Calculated properties

[DFT (r2SCAN)] tetragonal Ir4Mg8Ca (No. 139): plasma energy ħω_p = 3.62 eV, root mean square (RMS) electron velocity on the Fermi surface = 4.66 ×10⁵ m/s, figure of merit ρ_0λ = 19.6 ×10⁻¹⁶ Ω m², minimum plasma frequency = 3.21 eV, largest principal value of ω_p = 3.80 eV, ρλ along the most favorable axis = 18.3 ×10⁻¹⁶ Ω m²
[DFT (r2SCAN)] rhombohedral Os3UCe2 (No. 166): plasma energy ħω_p = 3.11 eV, root mean square (RMS) electron velocity on the Fermi surface = 2.70 ×10⁵ m/s, figure of merit ρ_0λ = 14.6 ×10⁻¹⁶ Ω m², minimum plasma frequency = 2.48 eV, largest principal value of ω_p = 4.09 eV, ρλ along the most favorable axis = 8.78 ×10⁻¹⁶ Ω m²